Simulation summary

Crystal  Functional  Remark  Result
SiCl3CH3* dissociation to SiCl2CH3* + Cl* at the (111) surface of iridium  rev-vdW-DF2  this method missed its lab check  energy barrier for the surface reaction from the adsorbed initial state 0.46 eV; apparent activation barrier, referenced to the gas-phase reactant -0.06 eV
dissociation of adsorbed Al(N(CH3)2)2(Cp) into adsorbed Al(N(CH3)2)2 and adsorbed Cp on Al/Sc-terminated Al3Sc(111)  r²SCAN+rVV10//rev-vdW-DF2  the same calculation in rev-vdW-DF2 missed its lab check  energy barrier for the surface reaction from the adsorbed initial state 0.31 eV; apparent activation barrier, referenced to the gas-phase reactant -1.89 eV
OH* → H* + O* on Al/Ir-terminated IrAl(110)  rev-vdW-DF2  this method missed its lab check  energy barrier for the surface reaction from the adsorbed initial state 0.85 eV
NH3(ads) → NH2(ads) + H(ads) on ε-TaN(10-11) (N termination)  rev-vdW-DF2  this method missed its lab check  energy barrier for the surface reaction from the adsorbed initial state 0.82 eV; apparent activation barrier, referenced to the gas-phase reactant -0.87 eV
cyclo[C(CHCH)CHCHCHCHCH]_ads → cyclo[C(CHC)CHCHCHCHCH]_ads + H_ads at the ruthenium (0001) surface  r²SCAN+rVV10//rev-vdW-DF2  the same calculation in rev-vdW-DF2 missed its lab check  energy barrier for the surface reaction from the adsorbed initial state 0.35 eV
MoO(C2H4)F3* dissociation into MoOF3* and C2H4* on Mo(110)  rev-vdW-DF2  this method missed its lab check  energy barrier for the surface reaction from the adsorbed initial state 0.21 eV
the reaction NiCp2* → Ni(cyclo[CCHCHCHCH])(Cp)* + H* on Ni-terminated δ-Ni2Si(100) (axes b < a < c)  r²SCAN+rVV10//rev-vdW-DF2  the same calculation in rev-vdW-DF2 missed its lab check  energy barrier for the surface reaction from the adsorbed initial state 1.00 eV; apparent activation barrier, referenced to the gas-phase reactant -0.61 eV
SiH3I* dissociation to SiH3* + I* over Si-terminated TiSi(210) (lattice constants b < c < a)  RPBE//rev-vdW-DF2  it probably has a faster way to split  energy barrier for the surface reaction from the adsorbed initial state 0.03 eV; apparent activation barrier, referenced to the gas-phase reactant -0.72 eV
transfer of one H atom from adsorbed Cp to the Si-terminated Mo3Si(110) surface to leave adsorbed cyclo[CCHCHCHCH]  rev-vdW-DF2  this method missed its lab check  energy barrier for the surface reaction from the adsorbed initial state 0.96 eV
BN* + * → B* + N* on Si-terminated CoSi2(111), with * a surface site  rev-vdW-DF2  this method missed its lab check; the saddle has no imaginary mode on a rigid slab  energy barrier for the surface reaction from the adsorbed initial state 1.89 eV
ZnCl* + * → Zn* + Cl* on Rh(111), with * a surface site  optB88-vdW//rev-vdW-DF2  the same calculation in rev-vdW-DF2 missed its lab check  energy barrier for the surface reaction from the adsorbed initial state 0.20 eV
dissociation of adsorbed CH2CCH into adsorbed CH2C and adsorbed CH on the Ru/Si-terminated (110) surface of CsCl-type RuSi  optB88-vdW//rev-vdW-DF2  the same calculation in rev-vdW-DF2 missed its lab check  energy barrier for the surface reaction from the adsorbed initial state 0.92 eV